hexagonal MoSeTe (space group P-6m2), +2.4% biaxial strain in the (0001) plane, other dimensions held
functional: rev-vdW-DF2
ΔE vs. the undeformed cell: 14.12 meV atom⁻¹
half-trace of the in-plane stress tensor (compression negative): 4.056 GPa

La3FeAl2O9 (space group P4/mmm), -1.2% biaxial strain in the (001) plane
functional: PET-OMat-S (machine-learned potential)
ΔE vs. the undeformed cell: 3.592 meV atom⁻¹
half-trace of the in-plane stress tensor (compression negative): -4.446 GPa

MgTaNbO6 (space group P-421m), -2.4% uniaxial strain along [001], other dimensions held
functional: MACE-MPA-0 (machine-learned potential)
ΔE vs. the undeformed cell: 8.335 meV atom⁻¹
axial stress under uniaxial loading (tensile positive): -9.594 GPa

rhombohedral AlCuC<sub>2</sub>O<sub>6</sub> (space group R-3), +0.75% biaxial strain in the (0001) plane
functional: PBEsol
ΔE vs. the undeformed cell: 0.925 meV atom⁻¹
half-trace of the in-plane stress tensor (compression negative): 2.178 GPa

trigonal Ga<sub>3</sub>In<sub>3</sub>N<sub>4</sub>As<sub>2</sub> (space group P3m1), +1% biaxial strain in the (10-10) plane, other dimensions held
functional: PET-OMAD-S (machine-learned potential)
ΔE vs. the undeformed cell: 2.514 meV atom⁻¹
half-trace of the in-plane stress tensor (compression negative): 2.307 GPa

Co3Ag2Cu (space group P3m1), +1.6% biaxial strain in the (0001) plane, other dimensions held
functional: MACE-MPA-0 (machine-learned potential)
ΔE vs. the undeformed cell: 7.056 meV atom⁻¹
half-trace of the in-plane stress tensor (compression negative): 4.899 GPa

monoclinic silica (space group C2), -1% biaxial strain in the (001) plane
functional: PBE
ΔE vs. the undeformed cell: 1.528 meV atom⁻¹
half-trace of the in-plane stress tensor (compression negative): -1.179 GPa

monoclinic NiPt<sub>3</sub>Ge<sub>2</sub>Si<sub>2</sub> (space group Pm), -1.5% biaxial strain in the (001) plane
functional: PET-OMat-S (machine-learned potential)
ΔE vs. the undeformed cell: 5.013 meV atom⁻¹
half-trace of the in-plane stress tensor (compression negative): -3.501 GPa